Relaxed structures from a DFT study of an extra O atom in amorphous Ti47N33O20

They can include metastable forms, forms that only their symmetry keeps from distorting, and reference structures, such as a clean host or a free molecule. Many lattices were held, and may come from another functional. Learned potentials proposed many of the starting structures, and made any amorphous part.

A cell of the glass with one added O atom (40 N, 25 O and 56 Ti atoms), relaxed in r2SCAN:
121
Lattice="10.8884 -0.0926 -0.0465 -0.0935 10.852 -0.0306 -0.0482 -0.0314 11.042" pbc="T T T"
O 0.008 8.708 -0.014
N 8.278 4.647 0.326
Ti 6.198 4.972 0.35
Ti 8.58 6.604 0.375
N 2.799 10.225 0.494
Ti 4.275 2.873 0.657
N 0.924 4.717 0.69
Ti 0.631 6.701 0.663
Ti 3.488 6.98 0.661
N 7.917 8.589 0.725
O 4.013 5.198 0.812
Ti 0.833 10.462 0.816
Ti 1.167 2.587 0.856
N 9.591 10.695 0.881
Ti 7.579 -0.052 1.031
N 9.975 2.692 0.972
Ti 7.857 2.866 1.034
Ti 4.673 9.8 1.09
O 4.879 1.087 1.433
N 5.981 3.543 1.841
O 6.858 6.249 1.952
N 9.962 6.675 1.977
N 2.83 2.913 2.126
Ti 2.369 4.78 2.083
O 2.192 6.919 2.114
O 4.62 7.94 2.108
Ti 10.24 4.44 2.162
Ti 6.677 8.159 2.232
Ti 9.554 8.97 2.154
Ti 3.106 0.847 2.349
N 1.073 0.953 2.335
Ti 9.934 1.166 2.417
O 0.664 8.993 2.405
O 6.101 10.067 2.477
N 7.839 1.407 2.582
Ti 5.925 1.934 2.99
N 8.564 4.511 3.502
Ti 6.034 4.851 3.495
Ti 8.542 6.477 3.466
Ti 0.608 7.214 3.543
N 8.103 8.478 3.54
N 3.163 9.953 3.459
N 0.942 4.902 3.568
Ti 1.311 2.569 3.653
Ti 7.697 10.464 3.733
Ti 3.502 8.135 3.772
N 9.824 10.428 3.82
Ti 1.064 10.268 3.883
O 4.218 1.5 3.97
N 10.288 2.523 4.007
N 4.07 5.063 4.052
Ti 8.235 2.696 4.188
N 6.305 3.244 4.608
O 6.822 6.294 4.641
Ti 10.206 4.562 4.727
Ti 4.656 10.517 4.782
Ti 4.307 3.19 4.91
Ti 2.357 5.123 4.948
N 9.949 6.672 4.9
N 6.5 0.429 5.001
N 2.214 7.211 5.027
Ti 9.492 8.77 5.061
O 2.279 3.008 5.322
N 4.827 8.512 5.344
Ti 10.228 0.954 5.354
N 1.024 10.407 5.899
N 8.524 1.911 6.073
O 7.759 9.046 6.062
Ti 6.522 7.354 6.165
Ti 1.995 1.284 6.293
Ti 3.918 6.875 6.295
O 3.927 0.168 6.44
Ti 6.619 2.667 6.539
Ti 7.737 0.127 6.586
N 10.178 4.501 6.614
Ti 1.294 8.396 6.562
N 4.58 2.914 6.798
O 2.851 5.247 6.827
Ti 9.883 6.416 6.815
N 5.462 5.902 7.136
N 10.191 8.504 7.079
O 0.165 1.635 7.15
Ti 9.399 3.047 7.43
Ti 4.583 9.343 7.383
O 8.066 6.725 7.473
N 0.72 6.689 7.726
Ti 10.662 10.387 7.678
N 3.255 7.867 7.806
N 6.452 1.152 7.888
Ti 4.339 4.445 7.928
Ti 4.463 1.356 8.036
N 7.579 3.717 8.008
Ti 8.363 8.675 7.996
O 2.477 1.58 8.231
N 6.308 8.947 8.235
Ti 6.825 5.453 8.431
Ti 2.243 6.159 8.556
O 1.257 9.44 8.561
N 8.931 10.674 8.658
O 3.872 10.427 8.915
O 2.468 4.307 9.064
Ti 1.277 2.786 9.183
N 10.207 2.972 9.197
Ti 0.111 7.916 9.186
Ti 7.141 0.042 9.332
Ti 6.443 2.743 9.439
Ti 2.903 8.815 9.517
N 5.452 4.479 9.582
O 4.552 1.963 9.962
O 6.891 6.522 10.149
Ti 2.857 0.779 10.171
O 10.056 6.19 10.176
Ti 6.46 8.392 10.213
N 1.988 7.16 10.303
N 0.891 1.039 10.39
Ti 9.714 1.303 10.392
Ti 9.164 9.414 10.376
N 7.593 1.544 10.642
Ti 10.039 4.235 10.613
O 4.474 8.157 10.581
O 5.902 10.262 10.772

A cell of the glass with one added O atom (40 N, 25 O and 56 Ti atoms), relaxed in r2SCAN:
121
Lattice="10.7006 -0.3359 0.0496 -0.3339 10.9303 0.0815 0.0476 0.0807 11.099" pbc="T T T"
O 7.324 1.257 0.084
O 2.135 6.819 0.282
Ti 1.594 2.375 0.499
O 3.588 2.827 0.497
Ti 4.131 6.976 0.525
O 8.185 7.146 0.506
N 9.974 2.585 0.648
N 0.059 8.664 0.836
O 1.563 4.334 0.932
Ti 10.36 4.558 0.915
N 3.335 9.09 1.244
Ti 6.844 5.833 1.324
N 9.054 10.618 1.285
N 6.277 3.482 1.411
Ti 7.149 8.788 1.372
Ti 3.03 0.064 1.643
Ti 6.504 1.253 1.78
O 8.602 4.824 1.84
N 4.078 5.279 1.819
N 5.73 7.435 1.829
Ti 1.684 8.106 1.906
N 1.252 1.13 2.119
Ti 9.375 6.905 2.14
Ti -0.02 10.204 2.22
N 6.134 10.233 2.238
N 4.582 1.245 2.333
Ti 9.891 1.393 2.366
O 0.424 6.167 2.352
Ti 4.531 3.193 2.466
Ti 2.249 5.198 2.486
Ti 4.744 8.997 2.757
N 8.305 8.587 2.932
Ti 7.373 3.605 3.098
N 7.924 1.627 3.152
O 2.736 3.628 3.437
O 6.467 5.441 3.429
Ti 4.61 6.309 3.462
O 2.576 6.845 3.506
N 0.613 8.761 3.548
Ti 7.629 10.505 3.579
O 9.941 -0.285 3.8
O -0.053 2.904 3.827
Ti 1.639 2.003 3.861
Ti 7.178 7.223 3.944
O 3.505 10.075 3.882
N 9.255 6.63 4.157
Ti 4.851 0.812 4.312
N 5.688 3.02 4.272
Ti 0.607 6.851 4.448
N 5.355 8.026 4.422
Ti 9.54 8.595 4.64
N 1.567 0.32 4.807
O 6.641 0.113 4.938
Ti 1.988 9.506 5.006
N 8.277 3.857 5.087
Ti 7.421 2.041 5.231
Ti 3.837 3.27 5.183
O 4.326 5.317 5.203
Ti 10.058 3.062 5.681
O 0.115 5.353 5.667
Ti 8.834 5.59 5.74
Ti 10.487 -0.061 5.772
O 1.88 2.843 5.822
Ti 6.281 4.54 5.766
N 7.147 6.606 5.915
N 1.224 7.921 6.012
N 9.034 1.225 6.087
N 4.465 1.499 6.12
Ti 5.759 7.893 6.29
Ti 2.477 0.983 6.455
Ti 7.446 10.356 6.527
N 9.298 9.223 6.635
O 2.837 9.981 6.745
O 6.771 2.836 6.958
Ti 3.929 5.419 7.136
O 4.11 7.383 7.21
O 5.628 9.685 7.227
N 0.705 0.73 7.409
Ti 8.441 7.643 7.526
Ti 4.546 0.085 7.587
N 10.552 3.212 7.641
Ti 2.28 7.72 7.571
Ti 4.893 2.868 7.705
Ti 1.997 3.518 7.7
N 5.702 4.975 7.792
Ti 0.027 5.518 7.787
N 2.076 5.608 7.884
N 8.773 5.616 7.907
Ti 9.577 1.268 8.065
O 7.808 0.042 8.261
N 3.219 1.728 8.306
Ti -0.099 9.725 8.265
Ti 7.402 4.169 8.426
O 6.738 7.713 8.407
N 1.736 8.913 9.116
N 9.632 7.871 9.231
Ti 6.063 9.411 9.242
Ti 1.438 1.184 9.263
Ti 6.764 1.316 9.292
N 8.479 2.514 9.323
Ti 5.71 6.322 9.357
N 9.91 10.653 9.646
N 5.158 -0.033 9.659
N 5.624 2.897 9.651
N 1.636 3.22 9.693
Ti 10.35 3.295 9.694
N 0.087 5.661 9.999
Ti 8.902 6.121 9.975
Ti 4.087 1.585 10.064
Ti 2.115 5.182 10.077
N 4.064 5.58 10.059
O 4.774 8.169 10.068
N 7.045 5.171 10.306
Ti 0.702 7.711 10.299
Ti 3.254 9.732 10.357
O 7.335 9.453 10.608
Ti 9.353 0.997 10.81
N 2.508 0.525 10.898
Ti 9.351 9.179 10.857
Ti 5.037 4.159 11.032
Ti 7.903 3.446 11.137

A cell of the glass after its guest was taken out (40 N, 24 O and 56 Ti atoms), relaxed in r2SCAN:
120
Lattice="10.7006 -0.3359 0.0496 -0.3339 10.9303 0.0815 0.0476 0.0807 11.099" pbc="T T T"
O 7.322 1.244 0.079
Ti 1.579 2.375 0.489
O 3.579 2.829 0.489
O 8.185 7.141 0.518
N 9.987 2.586 0.639
Ti 4.104 6.998 0.577
N 0.092 8.628 0.832
O 1.573 4.346 0.883
Ti 10.357 4.563 0.903
Ti 6.83 5.826 1.337
N 3.32 9.054 1.263
N 9.082 10.605 1.27
N 6.288 3.473 1.412
Ti 7.154 8.791 1.372
Ti 3.038 0.052 1.632
Ti 6.504 1.256 1.776
N 4.167 5.282 1.84
N 5.744 7.447 1.843
O 8.613 4.837 1.853
Ti 1.692 8.065 1.97
N 1.265 1.127 2.112
Ti 9.389 6.922 2.135
Ti -0.004 10.19 2.218
N 6.139 10.233 2.24
N 4.586 1.238 2.32
O 0.458 6.213 2.282
Ti 9.903 1.371 2.359
Ti 2.279 5.289 2.362
Ti 4.519 3.194 2.458
Ti 4.746 8.992 2.76
N 8.31 8.594 2.929
N 7.927 1.627 3.146
Ti 7.381 3.608 3.098
O 2.754 3.653 3.394
O 6.494 5.444 3.459
Ti 4.619 6.306 3.495
O 2.553 6.769 3.617
N 0.622 8.766 3.58
Ti 7.624 10.509 3.583
O 9.941 -0.283 3.793
Ti 1.654 2.038 3.839
O -0.052 2.902 3.819
O 3.51 10.069 3.889
Ti 7.187 7.234 3.951
N 9.28 6.637 4.162
Ti 4.849 0.814 4.302
N 5.69 3.018 4.261
N 5.362 8.024 4.437
Ti 0.628 6.879 4.509
Ti 9.521 8.612 4.64
N 1.572 0.337 4.791
O 6.637 0.115 4.938
Ti 1.992 9.525 5.011
N 8.275 3.859 5.09
Ti 7.408 2.046 5.234
Ti 3.834 3.273 5.167
O 4.349 5.307 5.204
Ti 10.051 3.061 5.675
O 0.118 5.347 5.667
Ti 8.837 5.592 5.741
Ti 10.491 -0.05 5.76
O 1.879 2.842 5.8
Ti 6.282 4.54 5.77
N 7.164 6.618 5.929
N 1.219 7.934 6.043
N 9.026 1.223 6.078
N 4.465 1.505 6.111
Ti 5.764 7.889 6.305
Ti 2.48 0.986 6.445
Ti 7.446 10.351 6.528
N 9.289 9.226 6.632
O 2.845 9.997 6.741
O 6.76 2.85 6.961
Ti 3.913 5.411 7.112
O 4.116 7.375 7.228
O 5.628 9.679 7.231
N 0.708 0.732 7.398
Ti 8.43 7.642 7.535
Ti 4.558 0.086 7.579
N 10.54 3.206 7.63
Ti 2.288 7.706 7.598
Ti 4.88 2.87 7.703
Ti 1.986 3.498 7.684
N 5.667 4.985 7.81
Ti 0.021 5.514 7.776
N 2.076 5.591 7.871
N 8.764 5.607 7.911
Ti 9.571 1.26 8.064
Ti -0.107 9.729 8.245
O 7.802 0.041 8.257
N 3.219 1.709 8.304
O 6.739 7.701 8.442
Ti 7.365 4.177 8.454
N 1.725 8.923 9.094
N 9.646 7.865 9.239
Ti 1.44 1.162 9.258
Ti 6.765 1.322 9.29
N 8.47 2.513 9.317
Ti 6.072 9.417 9.254
Ti 5.652 6.34 9.375
N 5.142 -0.051 9.647
N 9.902 10.66 9.633
N 5.622 2.898 9.652
N 1.603 3.18 9.67
Ti 10.332 3.308 9.684
Ti 2.101 5.13 10.027
N 0.11 5.679 10.005
Ti 8.889 6.108 9.969
Ti 4.088 1.575 10.06
O 4.761 8.18 10.061
N 3.995 5.631 10.178
Ti 0.675 7.718 10.231
N 7.015 5.184 10.32
Ti 3.241 9.66 10.373
O 7.348 9.453 10.612
Ti 9.348 1.003 10.806
N 2.514 0.505 10.892
Ti 9.371 9.193 10.866
Ti 5.035 4.17 11.035
Ti 7.897 3.447 11.129

A cell of the glass with one added O atom (40 N, 25 O and 56 Ti atoms), relaxed in r2SCAN:
121
Lattice="10.7006 -0.3359 0.0496 -0.3339 10.9303 0.0815 0.0476 0.0807 11.099" pbc="T T T"
N 2.162 6.686 0.441
Ti 1.66 2.294 0.48
O 3.604 2.868 0.45
Ti 4.16 7.052 0.514
O 8.225 7.107 0.547
N 9.859 2.53 0.612
N 0.099 8.651 0.846
O 1.442 4.177 0.999
Ti 10.241 4.451 0.996
N 3.394 9.087 1.223
N 9.057 10.575 1.282
N 6.33 3.509 1.402
Ti 6.843 5.791 1.363
Ti 7.197 8.794 1.367
Ti 3.07 0.044 1.649
Ti 6.528 1.234 1.747
N 4.247 5.29 1.776
N 5.787 7.449 1.838
Ti 1.728 8.082 1.916
O 8.642 4.956 2.048
N 1.27 1.107 2.109
Ti 2.325 5.415 2.108
Ti 9.397 6.902 2.203
Ti -0.002 10.19 2.222
N 6.166 10.224 2.236
N 4.618 1.25 2.284
Ti 9.894 1.372 2.36
Ti 4.531 3.2 2.445
O 0.394 6.153 2.37
Ti 4.774 8.992 2.751
N 8.327 8.581 2.949
N 7.945 1.629 3.114
Ti 7.408 3.619 3.085
O 2.777 3.673 3.332
O 6.492 5.452 3.498
Ti 4.621 6.305 3.462
O 2.569 6.776 3.527
N 0.635 8.756 3.557
Ti 7.655 10.496 3.577
O 9.964 -0.283 3.785
Ti 1.676 2.086 3.797
O -0.05 2.892 3.806
O 3.518 10.088 3.843
Ti 7.191 7.242 3.974
N 5.706 3.021 4.234
N 9.29 6.665 4.22
Ti 4.87 0.83 4.285
N 5.344 8.012 4.429
Ti 0.649 6.855 4.47
Ti 9.559 8.62 4.66
N 1.602 0.363 4.772
O 6.656 0.12 4.918
Ti 2.003 9.536 4.993
Ti 3.836 3.284 5.134
N 8.311 3.854 5.072
Ti 7.456 2.038 5.194
O 4.326 5.312 5.18
Ti 10.096 3.061 5.679
Ti 6.292 4.543 5.72
O 0.137 5.356 5.688
Ti 10.534 -0.058 5.752
O 1.892 2.877 5.797
Ti 8.853 5.578 5.757
N 7.166 6.61 5.928
N 1.241 7.928 6.019
N 9.054 1.211 6.073
N 4.473 1.52 6.086
Ti 5.773 7.89 6.294
Ti 2.496 1.008 6.43
Ti 7.468 10.331 6.496
N 9.325 9.219 6.645
O 2.854 9.997 6.721
O 6.775 2.834 6.902
Ti 3.919 5.412 7.08
O 4.129 7.363 7.233
O 5.639 9.681 7.202
N 0.742 0.702 7.394
Ti 8.465 7.634 7.542
Ti 4.563 0.095 7.553
N 10.574 3.193 7.645
Ti 2.29 7.69 7.589
Ti 4.918 2.869 7.684
Ti 2.02 3.508 7.714
N 5.679 4.957 7.764
Ti 0.046 5.493 7.806
N 2.098 5.595 7.923
N 8.802 5.618 7.894
Ti 9.602 1.217 8.043
O 7.849 -0.05 8.249
N 3.246 1.743 8.297
Ti 7.437 4.171 8.319
Ti -0.063 9.692 8.269
O 6.751 7.695 8.398
N 1.76 8.866 9.124
Ti 1.473 1.158 9.241
Ti 6.765 1.264 9.193
N 8.487 2.418 9.212
N 9.659 7.829 9.246
Ti 6.091 9.402 9.221
Ti 5.704 6.324 9.284
N 5.164 -0.055 9.621
N 9.941 10.62 9.643
N 5.738 2.898 9.69
N 1.603 3.175 9.698
Ti 10.307 3.249 9.7
Ti 4.141 1.601 10.047
Ti 8.893 6.068 10.001
O 4.769 8.135 10.011
N 0.066 5.607 10.051
O 4.051 5.586 10.065
Ti 2.02 5.128 10.164
N 6.997 5.205 10.236
Ti 0.784 7.648 10.356
Ti 3.264 9.734 10.353
O 7.366 9.399 10.592
Ti 9.314 0.93 10.796
Ti 9.393 9.116 10.84
N 2.563 0.508 10.88
Ti 7.667 3.342 10.863
Ti 5.086 4.206 11.037
O 7.331 1.244 11.12

A cell of the glass with one added O atom (40 N, 25 O and 56 Ti atoms), relaxed in r2SCAN:
121
Lattice="10.7006 -0.3359 0.0496 -0.3339 10.9303 0.0815 0.0476 0.0807 11.099" pbc="T T T"
O 3.57 2.873 0.433
N 2.121 6.671 0.435
Ti 4.11 6.983 0.448
Ti 1.647 2.281 0.469
O 8.173 7.1 0.525
N 9.834 2.549 0.607
N 0.072 8.657 0.816
O 1.425 4.175 0.987
Ti 10.227 4.479 0.962
N 3.363 9.069 1.228
Ti 7.142 8.761 1.345
N 9.046 10.588 1.268
N 6.311 3.5 1.382
Ti 6.793 5.761 1.353
Ti 3.067 0.035 1.65
Ti 6.499 1.241 1.726
N 4.24 5.279 1.769
N 5.743 7.423 1.844
Ti 1.694 8.081 1.882
O 8.612 4.95 2.023
N 1.246 1.109 2.094
Ti 2.306 5.41 2.116
Ti 9.366 6.889 2.161
Ti -0.029 10.197 2.201
N 6.121 10.216 2.204
N 4.593 1.277 2.261
Ti 9.86 1.369 2.339
Ti 4.518 3.224 2.441
O 0.379 6.155 2.382
Ti 4.751 8.972 2.747
N 8.282 8.573 2.914
N 7.914 1.623 3.098
Ti 7.398 3.62 3.073
O 2.747 3.694 3.331
O 6.467 5.429 3.51
Ti 4.598 6.292 3.473
O 2.571 6.83 3.488
N 0.578 8.745 3.531
Ti 7.609 10.488 3.547
Ti 1.655 2.09 3.77
O 10.627 2.545 3.846
O 3.509 10.124 3.802
O 9.59 10.636 3.849
Ti 7.155 7.233 3.954
N 5.675 3.017 4.22
N 9.256 6.661 4.189
Ti 4.871 0.86 4.26
N 5.323 8.016 4.438
Ti 0.627 6.863 4.453
Ti 9.492 8.621 4.622
N 1.561 0.359 4.728
Ti 1.946 9.526 4.82
O 6.631 0.106 4.908
N 8.296 3.846 5.044
Ti 3.807 3.305 5.13
Ti 7.432 2.03 5.173
O 4.289 5.341 5.222
Ti 10.512 -0.07 5.733
Ti 10.065 3.041 5.659
Ti 6.268 4.55 5.706
O 0.141 5.34 5.667
Ti 8.844 5.569 5.722
O 1.87 2.859 5.788
N 7.161 6.605 5.915
N 1.324 7.919 5.989
N 9.033 1.197 6.059
N 4.456 1.529 6.066
Ti 5.77 7.866 6.303
Ti 2.501 0.983 6.353
Ti 7.448 10.327 6.478
N 9.308 9.199 6.62
O 2.913 10.002 6.614
O 6.764 2.848 6.878
Ti 3.881 5.353 7.153
O 5.617 9.675 7.203
O 4.122 7.336 7.328
N 0.756 0.69 7.363
Ti 2.519 8.321 7.383
Ti 8.452 7.612 7.531
Ti 4.602 0.138 7.572
N 10.537 3.163 7.633
Ti 4.913 2.865 7.68
Ti 2.014 3.355 7.72
N 5.689 4.962 7.722
Ti 0.045 5.428 7.755
O 2.064 5.382 7.931
N 8.832 5.61 7.857
Ti 9.58 1.205 8.037
O 7.829 -0.044 8.23
N 3.24 1.703 8.284
Ti 7.436 4.181 8.3
Ti -0.126 9.693 8.256
O 6.747 7.714 8.37
N 1.732 8.907 9.083
Ti 1.464 1.109 9.245
Ti 6.751 1.266 9.188
N 8.471 2.425 9.201
N 9.647 7.826 9.247
Ti 6.075 9.395 9.216
Ti 5.667 6.319 9.265
N 5.166 -0.042 9.622
N 9.906 10.63 9.62
N 5.723 2.895 9.675
N 1.568 3.127 9.699
Ti 10.297 3.25 9.69
N 0.1 5.603 9.979
N 4.014 5.583 9.962
Ti 8.897 6.064 10.003
Ti 4.124 1.596 10.051
O 4.801 8.164 10.053
Ti 2.08 5.075 10.226
N 6.991 5.202 10.214
Ti 0.765 7.655 10.338
Ti 3.268 9.732 10.351
O 7.353 9.414 10.588
Ti 9.291 0.946 10.786
Ti 9.359 9.136 10.827
N 2.539 0.484 10.88
Ti 7.656 3.35 10.852
Ti 5.026 4.213 10.994
O 7.32 1.25 11.111

A cell of the glass after its guest was taken out (40 N, 24 O and 56 Ti atoms), relaxed in r2SCAN:
120
Lattice="10.7006 -0.3359 0.0496 -0.3339 10.9303 0.0815 0.0476 0.0807 11.099" pbc="T T T"
O 3.585 2.878 0.416
N 2.136 6.673 0.374
Ti 4.125 6.986 0.416
Ti 1.691 2.259 0.472
O 8.233 7.116 0.513
N 9.793 2.537 0.598
N 0.111 8.673 0.749
O 1.418 4.148 0.99
Ti 10.226 4.452 0.971
N 3.37 9.046 1.241
Ti 6.798 5.807 1.309
Ti 7.21 8.829 1.337
N 8.992 10.555 1.278
N 6.298 3.514 1.388
Ti 3.092 0.02 1.704
Ti 6.489 1.26 1.741
N 5.764 7.479 1.728
N 4.228 5.302 1.774
Ti 1.677 8.069 1.841
O 8.608 4.972 2.012
N 1.249 1.104 2.1
Ti 2.315 5.419 2.056
Ti 9.367 6.907 2.188
Ti -0.026 10.2 2.168
N 6.123 10.227 2.225
N 4.586 1.301 2.291
O 0.381 6.176 2.343
Ti 9.864 1.382 2.356
Ti 4.521 3.252 2.471
Ti 4.785 8.947 2.704
N 8.3 8.569 2.942
N 7.91 1.652 3.104
Ti 7.38 3.654 3.08
O 2.743 3.728 3.344
O 6.445 5.478 3.473
O 2.577 6.797 3.481
N 0.588 8.749 3.485
Ti 7.635 10.508 3.542
Ti 4.542 6.23 3.615
O 9.943 -0.281 3.757
Ti 1.665 2.113 3.765
O 10.627 2.564 3.83
O 3.542 10.109 3.792
Ti 7.182 7.232 3.984
N 5.656 3.062 4.247
N 9.267 6.656 4.211
Ti 4.865 0.875 4.274
Ti 0.621 6.855 4.433
N 5.285 7.936 4.413
Ti 9.541 8.621 4.63
N 1.57 0.359 4.724
Ti 1.969 9.541 4.817
O 6.624 0.124 4.902
N 8.295 3.858 5.058
Ti 7.448 2.045 5.174
Ti 3.77 3.371 5.189
O 4.276 5.343 5.331
Ti 10.515 -0.045 5.722
Ti 10.088 3.06 5.668
O 0.178 5.369 5.673
O 1.86 2.833 5.763
Ti 6.25 4.549 5.771
Ti 8.858 5.562 5.752
N 7.151 6.572 5.931
N 1.242 7.97 5.953
N 9.036 1.217 6.054
N 4.454 1.54 6.075
Ti 5.72 7.809 6.306
Ti 2.514 0.96 6.356
Ti 7.439 10.311 6.452
N 9.288 9.218 6.607
O 2.915 9.979 6.605
O 6.762 2.827 6.896
O 5.612 9.636 7.173
O 4.015 7.322 7.281
N 0.758 0.738 7.36
Ti 2.404 8.267 7.413
Ti 4.61 0.12 7.543
Ti 3.8 5.369 7.502
Ti 8.448 7.608 7.506
N 10.538 3.22 7.634
Ti 4.909 2.842 7.7
Ti 1.901 3.217 7.748
N 5.685 4.943 7.755
Ti 0.109 5.525 7.776
N 8.854 5.582 7.881
Ti 9.581 1.215 8.024
O 7.816 -0.034 8.191
Ti -0.156 9.729 8.232
N 3.257 1.634 8.312
Ti 7.428 4.161 8.33
O 6.736 7.695 8.347
N 1.741 9.121 9.095
Ti 6.76 1.257 9.184
N 8.479 2.416 9.216
N 9.671 7.808 9.199
Ti 6.078 9.381 9.194
Ti 1.486 0.998 9.287
Ti 5.717 6.312 9.305
N 5.183 -0.064 9.606
N 9.876 10.645 9.605
N 5.733 2.891 9.678
N 1.531 3.048 9.718
Ti 10.302 3.246 9.682
N 3.994 5.549 9.816
N 0.084 5.593 10.005
Ti 8.925 6.065 9.973
O 4.781 8.162 10.004
Ti 4.153 1.574 10.055
Ti 2.075 5.053 10.162
N 7.028 5.19 10.233
Ti 0.835 7.666 10.226
Ti 3.284 9.737 10.368
O 7.356 9.414 10.552
Ti 9.261 0.925 10.8
Ti 9.375 9.098 10.8
N 2.6 0.484 10.928
Ti 7.671 3.338 10.876
Ti 5.028 4.215 10.98
O 7.293 1.239 11.117

A cell of the glass with one added O atom (40 N, 25 O and 56 Ti atoms), relaxed in r2SCAN:
121
Lattice="10.7006 -0.3359 0.0496 -0.3339 10.9303 0.0815 0.0476 0.0807 11.099" pbc="T T T"
O 7.295 1.194 0.074
O 2.129 6.804 0.334
Ti 1.62 2.368 0.527
O 3.592 2.848 0.516
Ti 4.129 6.981 0.548
O 8.21 7.127 0.563
N 9.931 2.568 0.662
N 0.071 8.665 0.867
O 1.513 4.315 0.986
Ti 10.281 4.513 0.995
N 3.343 9.084 1.266
N 9.061 10.616 1.322
N 6.304 3.538 1.442
Ti 6.878 5.805 1.375
Ti 7.151 8.765 1.398
Ti 3.053 0.064 1.671
Ti 6.515 1.241 1.787
N 4.071 5.277 1.842
N 5.74 7.415 1.86
Ti 1.689 8.103 1.938
N 1.269 1.13 2.144
O 8.661 4.953 2.065
Ti 9.385 6.917 2.218
Ti -0.001 10.207 2.246
N 4.606 1.263 2.348
N 6.143 10.23 2.252
Ti 9.895 1.391 2.392
O 0.433 6.183 2.39
Ti 4.546 3.21 2.513
Ti 2.237 5.202 2.509
Ti 4.754 8.994 2.782
N 8.306 8.589 2.968
N 7.934 1.642 3.143
Ti 7.408 3.636 3.119
O 2.739 3.636 3.464
O 6.464 5.449 3.495
Ti 4.61 6.314 3.483
O 2.584 6.847 3.538
N 0.621 8.766 3.578
Ti 7.65 10.5 3.585
O 9.958 -0.276 3.825
O -0.044 2.908 3.849
Ti 1.648 2.004 3.884
O 3.515 10.09 3.889
Ti 7.175 7.24 3.995
N 9.27 6.666 4.232
Ti 4.866 0.825 4.332
N 5.702 3.02 4.288
Ti 0.624 6.856 4.489
N 5.345 8.025 4.457
Ti 9.553 8.618 4.676
N 1.581 0.324 4.836
O 6.659 0.121 4.942
Ti 2.006 9.511 5.034
N 8.296 3.863 5.103
Ti 7.443 2.049 5.229
Ti 3.84 3.265 5.209
O 4.311 5.314 5.227
Ti 10.078 3.064 5.709
O 0.115 5.36 5.711
Ti 10.509 -0.058 5.801
Ti 6.279 4.545 5.768
Ti 8.836 5.591 5.781
O 1.888 2.851 5.853
N 7.147 6.614 5.949
N 1.243 7.924 6.045
N 9.042 1.223 6.113
N 4.478 1.509 6.147
Ti 5.759 7.896 6.327
Ti 2.494 0.989 6.479
Ti 7.456 10.349 6.531
N 9.312 9.225 6.668
O 2.855 9.981 6.768
O 6.775 2.837 6.95
Ti 3.916 5.413 7.15
O 5.63 9.693 7.236
O 4.124 7.371 7.273
N 0.73 0.715 7.44
Ti 4.556 0.097 7.607
Ti 2.284 7.711 7.612
Ti 8.45 7.651 7.576
Ti 4.918 2.877 7.746
N 10.56 3.209 7.677
Ti 2 3.512 7.741
N 5.692 4.962 7.793
Ti 0.034 5.512 7.834
N 2.071 5.6 7.92
N 8.787 5.64 7.924
Ti 9.589 1.243 8.085
O 7.836 -0.025 8.28
N 3.239 1.751 8.344
Ti -0.086 9.725 8.306
Ti 7.436 4.186 8.357
O 6.731 7.72 8.412
N 1.739 8.903 9.152
Ti 1.465 1.185 9.291
Ti 6.76 1.277 9.251
N 8.487 2.442 9.27
Ti 5.675 6.329 9.345
N 9.633 7.863 9.272
Ti 6.073 9.404 9.262
N 5.162 -0.039 9.67
N 5.723 2.907 9.741
N 1.614 3.217 9.733
Ti 10.311 3.286 9.735
N 9.921 10.654 9.682
Ti 8.875 6.087 10.024
Ti 4.126 1.602 10.099
Ti 2.077 5.171 10.135
N 0.059 5.646 10.068
N 4.033 5.6 10.071
O 4.782 8.171 10.097
N 6.991 5.219 10.279
Ti 0.702 7.703 10.334
Ti 3.26 9.741 10.386
O 7.344 9.42 10.635
Ti 9.328 0.987 10.839
N 2.534 0.53 10.921
Ti 7.655 3.372 10.915
Ti 9.363 9.174 10.888
Ti 5.016 4.214 11.081
